First-principles data

* PtTi [P2₁/m]: PBEsol DOS near EF (about ±0.2 eV) 0.868 states/eV per atom, average Fermi velocity 3.524 10⁵ m/s
* Ni₈Pd [I4/mmm]: vdW-DF2 DOS near EF (about ±0.2 eV) 1.796 states/eV per atom, spin polarization near EF -80.97 %, largest on-site spin moment 0.664 μ_B